Calculated properties

At the DD-RSH-CAM level, an Ag interstitial (Agᵢ) in alpha-aluminum fluoride (space group R3̄c) (remark: the guest may have taken a host atom's site) shows a distance from the Ag atom to its nearest neighbour, F (charge -1) of 2.35 Å.